Simulation summary

* ZnMnSi2O6 (C2/c): r²SCAN+U compression modulus 98 GPa
* orthorhombic beryllium silicon nitride (#33): r²SCAN+rVV10 compression modulus 238 GPa
* Sc4TaRu5 (#123): r²SCAN compression modulus 173 GPa
* La4SbTe7 (#115): GGA-PBEsol compression modulus 60 GPa
* InSbSe3 (#11): r²SCAN+rVV10 compression modulus 37 GPa
* Sc4GaS3 (R-3m): r²SCAN compression modulus 96 GPa
* X2 phase yttrium monosilicate: r²SCAN+rVV10 compression modulus 93 GPa; vs expt.: bulk modulus = 108 GPa (X2, ceramic)
* D019 Ti3Ga: r²SCAN compression modulus 125 GPa